| crystal | space group | theory | result |
|---|---|---|---|
| NiSnGe | Pnma | DFT-r2SCAN | number of 3d electrons per nickel atom in filled states 8.9; occupied Ni 3d band centre relative to E_F -2.40 eV; number of 5s electrons per tin atom in filled states 1.4; occupied Sn 5s band centre relative to E_F -7.87 eV; number of 5p electrons per tin atom in filled states 2.6; occupied Sn 5p band centre relative to E_F -4.19 eV |
| Ti6In2N | I4/mmm | DFT-r2SCAN | number of 2p electrons per nitrogen atom in filled states 4.2; occupied N 2p band centre relative to E_F -5.10 eV |
| C18H26N2Se2Sn | C2 | r²SCAN+rVV10 | number of 2p electrons per nitrogen atom in filled states 3.6; band center ε_2p − E_VBM of occupied N states -4.44 eV; number of 1s electrons per hydrogen atom in filled states 0.7; band center ε_1s − E_VBM of occupied H states -5.18 eV; number of 5s electrons per tin atom in filled states 1.3; band center ε_5s − E_VBM of occupied Sn states -6.11 eV |
| PbSO3 | Pnma | DFT-r2SCAN | number of 2p electrons per oxygen atom in filled states 4.8; band center ε_2p − E_VBM of occupied O states -3.55 eV |
| Y2ZrIr3 | P6_3/mmc | DFT-r2SCAN | number of 4d electrons per yttrium atom in filled states 2.1; occupied Y 4d band centre relative to E_F -2.60 eV; number of 4d electrons per zirconium atom in filled states 3.1; occupied Zr 4d band centre relative to E_F -2.78 eV; number of 5d electrons per iridium atom in filled states 8.0; occupied Ir 5d band centre relative to E_F -2.91 eV |
| LYBO | P2_1/c | DFT-r2SCAN | number of 4d electrons per yttrium atom in filled states 1.1; band center ε_4d − E_VBM of occupied Y states -3.04 eV; number of 2p electrons per boron atom in filled states 1.1; band center ε_2p − E_VBM of occupied B states -4.20 eV; number of 2p electrons per oxygen atom in filled states 5.1; band center ε_2p − E_VBM of occupied O states -2.51 eV |
| Ba4PtRe2O12 | C2/m | DFT-r2SCAN | number of 5p electrons per barium atom in filled states 5.9; band center ε_5p − E_VBM of occupied Ba states -11.84 eV; number of 5d electrons per platinum atom in filled states 8.3; band center ε_5d − E_VBM of occupied Pt states -2.26 eV; number of 5d electrons per rhenium atom in filled states 3.8; band center ε_5d − E_VBM of occupied Re states -6.14 eV |
| Nb4NiRu5 | C2/m | DFT-r2SCAN | number of 4d electrons per niobium atom in filled states 4.1; occupied Nb 4d band centre relative to E_F -3.28 eV; number of 3d electrons per nickel atom in filled states 8.8; occupied Ni 3d band centre relative to E_F -2.25 eV; number of 4d electrons per ruthenium atom in filled states 7.3; occupied Ru 4d band centre relative to E_F -3.06 eV |
| Gd5Ru2 | C2/c | DFT-r2SCAN | number of 5d electrons per gadolinium atom in filled states 2.0; occupied Gd 5d band centre relative to E_F -1.73 eV; number of 4f electrons per gadolinium atom in filled states 7.0; occupied Gd 4f band centre relative to E_F -5.25 eV; number of 4d electrons per ruthenium atom in filled states 7.5; occupied Ru 4d band centre relative to E_F -2.00 eV |
| Ca3Fe2Ge4 | C2/m | DFT-r2SCAN | number of 3d electrons per iron atom in filled states 6.7; occupied Fe 3d band centre relative to E_F -2.81 eV; number of 4s electrons per germanium atom in filled states 1.6; occupied Ge 4s band centre relative to E_F -8.64 eV; number of 4p electrons per germanium atom in filled states 3.5; occupied Ge 4p band centre relative to E_F -2.60 eV |
| Li5NCl2 | R-3m | DFT-r2SCAN | number of 2p electrons per nitrogen atom in filled states 5.0; band center ε_2p − E_VBM of occupied N states -1.05 eV; number of 3p electrons per chlorine atom in filled states 5.7; band center ε_3p − E_VBM of occupied Cl states -5.50 eV |
| AgZnAl14 | Amm2 | DFT-r2SCAN | number of 4d electrons per silver atom in filled states 9.7; occupied Ag 4d band centre relative to E_F -6.14 eV; number of 3d electrons per zinc atom in filled states 9.9; occupied Zn 3d band centre relative to E_F -8.04 eV; number of 3p electrons per aluminum atom in filled states 2.1; occupied Al 3p band centre relative to E_F -4.53 eV |
| Np2O2Br5 | C2/m | r²SCAN+U | number of 4p electrons per bromine atom in filled states 5.2; occupied Br 4p band centre relative to E_F -1.76 eV |
| Hf2Mn3Ge | R-3m | DFT-r2SCAN | number of 5d electrons per hafnium atom in filled states 3.2; occupied Hf 5d band centre relative to E_F -1.96 eV; number of 3d electrons per manganese atom in filled states 5.7; occupied Mn 3d band centre relative to E_F -2.57 eV; number of 4s electrons per germanium atom in filled states 1.4; occupied Ge 4s band centre relative to E_F -9.56 eV |
| PaPuO4 | R-3m | r²SCAN+U | number of 5f electrons per plutonium atom in filled states 5.2; band center ε_5f − E_VBM of occupied Pu states -0.75 eV; number of 2p electrons per oxygen atom in filled states 4.6; band center ε_2p − E_VBM of occupied O states -4.47 eV |
| Pt5Cu6Au | Cmmm | DFT-r2SCAN | number of 5d electrons per platinum atom in filled states 9.2; occupied Pt 5d band centre relative to E_F -2.91 eV; number of 3d electrons per copper atom in filled states 9.7; occupied Cu 3d band centre relative to E_F -2.28 eV; number of 5d electrons per gold atom in filled states 9.7; occupied Au 5d band centre relative to E_F -4.66 eV |